First-principles data

- α-cristobalite SiO2(101) with 4.9 single silanols per nm², adsorbed product of the step O-Hf(NEtMe)3* + MeOH → O-Hf(NEtMe)2(OMe)* + HNEtMe (earlier: Hf(NEtMe)4 binds at O-H and loses NEtMe as HNEtMe), coverage 0.61 per nm²: r2SCAN on r2SCAN+rVV10 geometries (remark: the product may have lower forms) adsorbate-induced vacuum level shift relative to the adsorbate-free surface -0.32 eV